DFT results

According to HSE, Y5GeTe4 in I4/m has a calculated band gap of 0.00 eV. According to TASK, oxygen replacing nitrogen (O_N) in a sheet of AlB2N3 (8.33% O-doped) has a net spin magnetisation per cell of 1 μ_B and a highest spin magnetic moment among all atomic sites of 0.049 μ_B. According to PET-OMat-S (machine-learned potential), NdAlH6 in R-3m has a cell volume per atom of 9.3 Å³/atom. At the GGA-PBEsol level, the (001) face of Hf-Pd-Au compound HfPd4Au4 in I4/mmm (film thickness 7.8 Å) shows an average DOS within approximately ±0.2 eV of the Fermi level of 0.441 states/eV per atom. According to rev-vdW-DF2, a (010)-oriented ordered Sn1.5Ge2.5C surface in Imm2 (film thickness 7.7 Å) has an average DOS within approximately ±0.2 eV of the Fermi level of 0.410 states/eV per atom. According to rev-vdW-DF2, the (11-20) surface of TaNb2VC2 in P3m1 (6.1 Å film) (remark: doubtful: it includes the strain energy of another functional's geometry) has a surface energy γ of 3.46 J/m2. At the GGA-PBEsol level, a neutral Cu vacancy in CaAgCu4 in F-43m (24-atom cell, from the pure elements) shows an E_f of 0.90 eV. According to r²SCAN, the Fe-Pt-Pd compound FePt4Pd4 in I4/mmm has a cell volume per atom of 14.9 Å³/atom. According to HSE, the (001) face of La-Ru-Cu compound La3Ru2Cu4 in C2/m (film thickness 8.0 Å) has a calculated band gap of 0.00 eV. At the MACE-MPA-0 (machine-learned potential) level, CsBiSSe in R3m shows a C44 of 17.51 GPa, a Hill-averaged Poisson ratio of 0.278, a longitudinal sound velocity v_l (polycrystalline) of 3.138 km/s, a speed of sound (shear waves, polycrystal) of 1.739 km/s and a θ_D from the mean sound velocity of 178.9 K. At the r²SCAN level, a neutral barium-on-zirconium antisite defect (Ba_Zr) (site 2 of 3) in barium zirconium oxide Ba2Zr6O13 in C2/m (42-atom supercell, referenced to the pure elements) shows an E_f of -0.36 eV. At the GGA-PBEsol level, platinum replacing copper (Pt_Cu) in Ag-Cu-In compound AgCuIn4 in Fmmm (1-in-4 replacement) (remark: doubtful: the average over energy may be far from the value at the Fermi level itself, and can even change the other way) shows an average DOS within approximately ±0.4 eV of the Fermi level of 0.368 states/eV per atom. At the r²SCAN level, HfScZr6Sb4P4 in Cm shows a formation energy of -1.28 eV/atom. According to r²SCAN, a neutral scandium vacancy (V_Sc) in Sc-Pt-Zn compound ScPt2Zn3 in P6/mmm (36-atom supercell, referenced to the pure elements) has an E_f of 4.10 eV. At the r²SCAN level, the (100) face of lanthanum zinc nickel germanide LaZnNiGe2 in I-4m2 (film thickness 4.1 Å) shows an average DOS within approximately ±0.2 eV of the Fermi level of 0.373 states/eV per atom. According to r²SCAN, the (11-20) surface of Cr3N in P6322 (6.9 Å film) has a work function φ of 3.73 eV. According to MS-PBEl, a freestanding sheet of NbMoSe3Te in Pmn2_1 (number of layers: 3) has a calculated band gap of 0.00 eV. At the GGA-PBEsol level, Ti4CuAg11 in Pm-3m shows a cell volume per atom of 16.2 Å³/atom. At the HSE level, the (11-20) face of zirconium tantalum niobium nitride ZrTa2NbN4 in P-6m2 (film thickness 7.5 Å) shows an average DOS within approximately ±0.2 eV of the Fermi level of 0.430 states/eV per atom. At the r²SCAN level, radium replacing cesium (Ra_Cs) (site 2 of 2) in cesium iron fluoride CsFeF4 in P4/nmm (1-in-4 replacement) (remark: not the ground state) shows a lattice parameter along the a axis of 7.833 angstrom, a length of lattice vector c of 6.265 angstrom, an average distance from the impurity site to the 12 nearest atoms of 2.995 angstrom and a relative change in volume per atom of -2.808 %. At the AM05 level, the (111) face of palladium phosphide Pd2P in Fm-3m (film thickness 9.8 Å) shows a work function φ of 4.26 eV. At the MVS level, a freestanding sheet of Sn2Ge2S3Se5 in Pm (number of layers: 2) (remark: doubtful) shows an electron affinity χ of 5.68 eV. At the r²SCAN level, a neutral zirconium vacancy (V_Zr) (next to 3 C and 3 N) in Zr7C2N5 in P-1 (28 atoms per supercell) shows a mean radial shift ⟨Δr⟩ of the defect's first neighbours (negative if inward) of 0.118 angstrom and a maximum host-atom displacement Δr_max of 0.152 angstrom. According to r2SCAN+D3(BJ), a (11-20)-oriented Cd4HgS4Se surface in R3m (film thickness 6.2 Å) has a surface energy γ of 0.54 J/m2. At the GGA-PBEsol level, the (0001) surface of Rh2Pd in P-3m1 (13.2 Å film) shows an average DOS within approximately ±0.2 eV of the Fermi level of 1.864 states/eV per atom. At the rMS-RPBEl level, the (110) face of La-Y-In-Ga compound LaYInGa in F-43m (film thickness 7.9 Å) shows an average DOS within approximately ±0.2 eV of the Fermi level of 1.188 states/eV per atom. According to GGA-PBEsol, CoPSe in P2_13 has a cell volume per atom of 14.0 Å³/atom. At the HSEsol level, the Ca-Mg-Rh compound CaMg8Rh4 in C2/m shows an average DOS within approximately ±0.4 eV of the Fermi level of 0.331 states/eV per atom. According to HISS, the (10-10) surface of Zr3Ir2PdAl3 in P-62m (18.5 Å film) (remark: doubtful: it includes the strain energy of another functional's geometry) has a surface energy γ of 2.42 J/m2. According to r²SCAN, MgHgZn6S4Se4 in Fmm2 has a m_e* of 0.16 m_e. At the GGA-PBEsol level, a neutral copper vacancy (V_Cu) (site 1 of 2) in Au-Cu-In compound AuCu6In in P-6m2 (24-atom supercell, referenced to the pure elements) shows an E_f of 0.78 eV. At the revTPSS level, Mg2SeTe in P3m1 shows a cell volume per atom of 30.1 Å³/atom.